Computed values

Compound & Symmetry & Functional & Mean distance from the P site to its first shell of neighbours [Å] \\
\hline
C4H6P10 & P21/c & r2SCAN+D3(BJ) & 1.724 \\